Simulation summary

transition-state theory on RPBE with PBEsol's prefactor run on lone Co adatom on stepped Rh(111) at the B step (triangular microfacet) (remark: the same calculation in r2SCAN+rVV10 missed its lab check on barriers) finished: downhill hop rate across the step edge, per path, 25 °C = 14000 s⁻¹, downhill hop rate across the step edge, per path, 100 °C = 620000 s⁻¹, downhill hop rate across the step edge, per path, 250 °C = 4.9e+07 s⁻¹, downhill hop rate across the step edge, per path, 400 °C = 5.5e+08 s⁻¹